DFT results

formula; symmetry; system; theory; n-type Seebeck coefficient S (CRTA, n = 10²¹ cm⁻³, T = 600 K) [μV K⁻¹]; inertial (conductivity) effective mass at 10²¹ electrons/cm³ and 600 K [m_0]; N_v*K* at 600 K for an electron density of 10²¹ cm⁻³; power factor S²σ at optimal electron doping at 600 K for a relaxation time of 10 fs [μW/(cm K²)]; peak thermoelectric power factor (PF) for electrons along the most favorable axis at 600 K with a constant relaxation time of 10 fs [μW/(cm K²)]; n-type power factor anisotropy at 600 K (best-axis peak over worst-axis value at the same doping)
RbCuH2; C2/c; temperature: 600, bands: hse06, doping: 21; Boltzmann transport at a constant relaxation time (r²SCAN's bands fitted to HSE06's, with spin-orbit coupling); -41; 0.51; 1.6; 16.0; 23.9; 2.4